Calculated properties

Calculations on As-site N adjacent to an interstitial H atom in GaAs (charge +1, C3v symmetry, local vibrational mode: the 3rd highest of 4, 2-fold degenerate) with PBEsol at r2SCAN's lattice yield a harmonic vibrational frequency (64-site supercell, single k-point) of 423 cm-1.

Calculations on an isolated pair of neutral Kr and Te atoms (lowest electronic state found) with scalar-relativistic r2SCAN yield an E_HOMO at R = 3.5 Å of -5.41 eV and an E_HOMO at R = 3.75 Å of -5.45 eV.

Calculations on an unsupported 6-cation-layer (001) slab cleaved from ferroelectric o-ZrO2 (Pca21) (polar axis c, with 1 × (O added as a peroxide) on each face per 27 Å² cell, faces named by its polarization as cut) with r2SCAN+rVV10 (remark: not checked against measurements) yield an energy of the parent bulk crystal relative to the bulk monoclinic (P21/c) phase of 34.8 meV per cation.

Calculations on an O atom (of a hydroxyl; neighbours Zn at 2.03 Å (which has 4 O), In at 2.29 Å (5 O); H at 0.988 Å; 0.99 Å from the defect) at interstitial H (charge -1; as a hydroxyl; nearest metals In at 2.6 Å, Zn at 2.6 Å, In at 2.7 Å, Zn at 2.7 Å and In at 2.8 Å) in amorphous indium gallium zinc oxide with an atomic ratio of In:Ga:Zn = 5:1:6 with HSE06 ΔSCF on r2SCAN geometries (remark: a learned potential made the glass; the structure isn't a minimum in HSE06; it may ionize in a larger cell; metals trap two of the electrons, and in HSE06 such forms are almost never as stable as charge +1; without the cell's charged background, about 0.2 eV higher per unit of positive charge) yield a ΔE_B(O 1s) with respect to the pristine-film O average of 0.49 eV.

With r2SCAN, we obtain for a Ga atom (bonded to 4 O; 3.30 Å from the defect) at an O vacancy (charge +2; the missing O was bonded to 1 In, 1 Ga and 1 Zn; nearest metals In at 1.9 Å, Zn at 2.0 Å, Ga at 2.5 Å, Ga at 3.1 Å and Ga at 3.3 Å) in amorphous phase of InGaZnO4 (270 K/ps quench) (remark: not checked against measurements; a learned potential made the glass; without the cell's charged background, about 0.2 eV higher per unit of positive charge; with the core hole its sign may differ) a Ga 1s BE shift (initial state only) vs. mean Ga BE of the defect-free film of 0.29 eV and a ΔE_B(Ga 1s, initial state) with respect to the same site in the defect-free cell of 0.43 eV.

With RPBE on rescaled rev-vdW-DF2 geometries, we obtain for N adsorbed on Si-terminated TaSi2(10-12) (N areal density 1.0 nm⁻², minimum-energy site) (remark: the same calculation in rev-vdW-DF2 missed its lab check on pure metals) a N adsorbate formation energy relative to NH3(g) less 3/2 H2(g) (negative means exothermic) of -0.10 eV.

Calculations on one Zr atom on a free-standing pristine HfS2 monolayer with the octahedral 1T structure with RPBE on r2SCAN+rVV10 geometries (remark: the same calculation in r2SCAN+rVV10 missed its lab check; may not be converged) yield a binding strength at the deepest site, measured from the isolated atom (positive if bound) of 4.70 eV and a transition-state energy for penetration relative to the free atom of -1.91 eV.

Calculations on Ga-substituted wurtzite Al0.67Sc0.33N (16.7% cation-site substitution) (film orientation (0001), -1% biaxial strain, single quasi-random Al24Sc16Ga8N48 supercell, mono-domain) with r2SCAN+rVV10 (remark: not checked against measurements) yield an elastic stiffness constant C11 of 315 GPa, an elastic stiffness constant C12 of 157 GPa, an elastic stiffness constant C13 of 134 GPa, an elastic stiffness constant C33 of 243 GPa and an elastic stiffness constant C44 of 89 GPa.

With r2SCAN-D4//ωB97X-D3(BJ), we obtain for gaseous NiCp (name: (cyclopentadienyl)nickel) (remark: not checked against measurements; a ground state's spin is unsure) an adiabatic EA of 0.90 eV and a vertical photodetachment energy of the anion of 1.09 eV.

Calculations on the gas-phase dissociative electron attachment e⁻ + Ni(MeCp)F → Ni(MeCp) + F⁻ with PBE0-D3(BJ)//ωB97X-D3(BJ) (remark: not checked against measurements) yield a thermodynamic energy threshold E_thr at 0 K of 2.01 eV.

With optB88-vdW//rev-vdW-DF2, we obtain for the reaction MoCl2* → MoCl* + Cl* on Mo/Si-terminated tetragonal MoSi2(110) (remark: the same calculation in rev-vdW-DF2 missed its lab check) an activation energy from the adsorbed reactant of 0.79 eV.

With PBEsol, we obtain for Pt2/Cu(111) (non-reacted adsorption configuration) (remark: the same calculation in r2SCAN+rVV10 missed its lab check) an energy of the heaped or upright form less the flat-lying form of 2.62 eV.

With ωB97X-D3(BJ), we obtain for gaseous GeH(OH)2 (name: hydridodihydroxogermanium) a minimum Hirshfeld spin population on an OH ligand of 0.10 and a maximum Hirshfeld spin population on a single hydroxo ligand of 0.11.

With PBE0-D3(BJ)/SMD//B3LYP-D4, we obtain for H2O + GeH2(OH)(SiH3) → H2 + GeH(OH)2(SiH3) (in water) (undissociated solutes at 1 mol L⁻¹ in pure water, no explicit solvent molecules) (remark: checked against only a few measurements) a ΔG of reaction (25 °C) of -11.5 kJ mol⁻¹.

Calculations on the H-MoSTe/MoSe2 van der Waals bilayer with AbA CbC stacking (Janus monolayer on top, ordered S-Mo-Te upward) (site order bottom to top, uppercase = anion, coherently strained layers) with HSE06 on r2SCAN+rVV10 geometries (remark: not checked against measurements) yield a calculated VBM–CBM gap of 0.9 eV.

With ωB97X-D3(BJ), we obtain for gaseous CrO2H2⁻ (doublet, anion of: dihydridodioxochromium) a Hirshfeld atomic charge of Cr of 0.36 e, a partial charge per O atom (Hirshfeld) of -0.49 e, a partial charge per H atom (Hirshfeld) of -0.19 e, a Hirshfeld spin population on the Cr atom of 1.08, a Hirshfeld atomic spin population of each O of -0.04 and a Hirshfeld atomic spin population of each H of 0.00.

With r2SCAN + T-matrix and Boltzmann transport, we obtain for an interstitial F atom in GaN (q = -1, without phonon-carrier scattering, orientational average) (remark: this method missed its lab check on dopants that give free carriers; the defect's scattering is probably a little low) a k_L (300 K, defect conc. 1e17 cm⁻³) of 240 W/mK, a phonon thermal conductivity at 300 K and a defect density of 1 × 10¹⁸ cm⁻³ of 239 W/mK, a κ_lat(300 K) at a defect concentration of 1×10¹⁹ cm⁻³ of 227 W/mK, a κ_L at 300 K with 1 × 10²⁰ defects/cm³ of 163 W/mK and a lattice thermal conductivity at 300 K for a defect concentration of 1 × 10²¹ cm⁻³ of 67.2 W/mK.

With RPBE + defect scattering theory, we obtain for C substituting for Al in an off-center position in cubic Al2Sc (Fd-3m, #227) (remark: not checked against measurements) a Δρ_0/c in the dilute limit of 23.7 μΩ cm per at.%.

With LC-ωPBE-D3(BJ)/SMD//B3LYP-D4 with no outer waters, we obtain for the aqueous-phase complexation of [CrCl4(H2O)2]⁻ with Cl⁻ yielding [CrCl5(H2O)]²⁻ and H2O (remark: the same calculation in ωB97M-V/SMD missed its lab check; the method's mean absolute error on like measurements is 8.8 log units) a log10 of the stability constant at 25 °C of 0.5.

Calculations on 2-atom copper cluster on an unsupported MoS2 monolayer with one out of 16 upper-layer S atoms missing (most stable structure located, not reacted with the substrate) with rev-vdW-DF2 (remark: the same calculation in r2SCAN+rVV10 missed its lab check; each separated part has a vacancy of its own; a much lower form may have been missed) yield a −E_form per atom of the adsorbed cluster, relative to isolated adatoms (positive = stable) of -0.49 eV and a detachment energy of one atom to an isolated adatom of -0.99 eV.

With RPBE + a Boltzmann size-effect model, we obtain for ScNi (Pm-3m) (averaged over orientations, single crystal with fully diffuse surfaces) (remark: not checked against measurements; its bulk resistivity comes from a calculation that missed its lab check) a 295 K resistivity of a square nanowire, 5 nm × 5 nm cross-section of 23.8 micro-ohm cm, a 295 K resistivity of a square nanowire, 10 nm × 10 nm cross-section of 15.8 micro-ohm cm, a 295 K resistivity of a square nanowire, 20 nm × 20 nm cross-section of 11.9 micro-ohm cm and a 295 K resistivity of a square nanowire, 50 nm × 50 nm cross-section of 9.69 micro-ohm cm.

Calculations on CH4 adsorbed on bare wurtzite ZnO(10-10) (coverage 0.75 per nm², intact) with rev-vdW-DF2//r2SCAN+rVV10 yield an E_slab+ads − E_slab − E_ads,free of -0.22 eV.

With PBEsol (partly with r2SCAN force constants) + T-matrix and Boltzmann transport, we obtain for Zr on In's site in bixbyite In2O3 (Ia-3) (C2-symmetric In site, charge +1, no free-carrier scattering, 1e20 defects/cm³) (remark: the same calculation in r2SCAN missed its lab check on dopants that give free carriers; the defect's scattering is probably a little low) a lattice contribution to the thermal conductivity at 200 K of 21.3 W/mK, a lattice contribution to the thermal conductivity at 400 K of 9.04 W/mK and a lattice contribution to the thermal conductivity at 600 K of 6.00 W/mK.

Calculations on (bis(trimethylsilyl)amido)diethylindium adsorbed on hydroxylated α-Al2O3(0001), with 15.3 bridging OH per nm² (molecular adsorbate, areal density 0.73 nm⁻²) with ωB97M-V//r2SCAN+rVV10 (remark: not checked against measurements) yield an E_slab+ads − E_slab − E_ads,free of -1.71 eV.

With r2SCAN, we obtain for an O atom (bonded to 4 Zn; 2.92 Å from the defect) at interstitial H (charge -1; as H on metal; nearest metals Zn at 1.7 Å, Zn at 2.0 Å, Zn at 2.2 Å, Zn at 3.0 Å and Ga at 3.2 Å) in amorphous Ga-Zn oxide (Ga:Zn = 1:5) (remark: such values missed their lab check; a learned potential made the glass; usually not the lowest form at this charge) an electric quadrupole coupling constant C_Q of the O-17 nucleus of 1.54 MHz and an EFG tensor asymmetry of 0.70.

Calculations on Si-site Re in β-Si3N4 (net spin moment: 0 μB for charge -1, 1 μB for charge -2, metastable defect configuration for charge -1) with HISS (remark: one charge is never the lowest (negative U); such barriers missed their lab check, and real ones can be far lower) yield a Marcus barrier for electron capture in charge state -1 of 2.09 eV, a classical activation energy for hole capture at charge -2, from the CC diagram of 1.26 eV and a Marcus barrier height for hole trapping at the defect with charge -2 of 1.17 eV.

With PBEsol, we obtain for tetragonal Nb3Si (I-4, #82) (at the r2SCAN equilibrium geometry) a mean Fermi velocity v_F of 1.66 ×10⁵ m/s.

With LDA, we obtain for Hf0.5Zr0.5O2:Mg (Pca2₁, 3.12% cation-site substitution, 1.56% of O sites vacant for charge balance) ((111) film with ε_xx = ε_yy = -3% in the film plane, one quasirandom Zr16Hf15MgO63 supercell, monodomain, index 1 for the long axis, index 3 for the polarization direction relative to fluorite) (remark: not checked against measurements) an elastic stiffness constant C44 of 86 GPa, an elastic stiffness constant C55 of 95 GPa and an elastic stiffness constant C66 of 130 GPa.

With RPBE//rev-vdW-DF2, we obtain for the elementary step cyclo[CCHCH2CH(O)CHCH]* → cyclo[CCHCHCH(O)CHCH]* + H* on the Ru(10-15) surface an activation energy from the adsorbed reactant of 0.47 eV.

With r2SCAN, we obtain for Hf-site Ir in monoclinic HfO2 (charge -3, atom: Hf with 7 O at 2.06 to 2.32 Å and 1 Ir at 2.66 Å, 2.7 Å from the defect) a ground-state partial charge on hafnium from Bader analysis of 2.54 e and a Hf Bader charge variation ΔQ with respect to the perfect lattice of -0.11 e.

With HSE06 + one-dimensional multiphonon theory, we obtain for O-site C in β-Ga2O3 (C2/m, #12) (at the O site with 4 Ga neighbors (average distance 2.01 Å), spin moment 1 μB in the -1 charge state and 0 μB in the -2 charge state, with the -1 charge state in a metastable structure) (remark: the host also self-traps holes; from an extrapolated curve; other routes probably dominate; such values missed their lab check badly, and real capture can be far faster) a direct MPE hole capture cross section at 300 K (initial charge -2) of 1.1e-24 cm², a direct MPE hole capture cross section at 450 K (initial charge -2) of 2e-23 cm² and a direct multiphonon rate coefficient for hole capture at T = 300 K into the defect with initial charge q = -2 of 6.4e-18 cm³/s.

Calculations on an In atom (bonded to 5 O and 1 H; to 5 O without the defect; 2.13 Å from the defect) at interstitial H (charge -1; as H on metal; nearest metals In at 1.7 Å, In at 2.1 Å, Zn at 2.5 Å, In at 3.2 Å and In at 3.4 Å) in amorphous indium gallium zinc oxide with an atomic ratio of In:Ga:Zn = 2:1:1 with HSE06 on r2SCAN geometries (remark: such values missed their lab check, which had only other elements; a learned potential made the glass; usually not the lowest form at this charge; includes a lasting rearrangement of the glass) yield a ¹¹⁵In nuclear quadrupole coupling constant (C_Q) of 316 MHz.